First-principles data

| crystal | symmetry | functional | remark | energy relative to the composition-weighted average of Pb2Sn2S3Te and Pb2Sn2Se3Te in their Amm2 forms [meV atom⁻¹] |
|---|---|---|---|---|
| Sn2Pb2SeS2Te | Amm2, no. 38 | r2SCAN+rVV10+SOC | doubtful: the cell and its end members may not have kept one structure | 4.391 |